Computed values

InP, P vacancy defect complexed with a Mg-on-In substitution, charge +1, spin 1/2, about C3v symmetry by DD-PBE0 on HSE06 geometries (remark: this charge is never the stable one) -> net spin on all the In atoms 0.65 electrons, net spin on all the Mg atoms 0.05 electrons, net spin on all the P atoms 0.30 electrons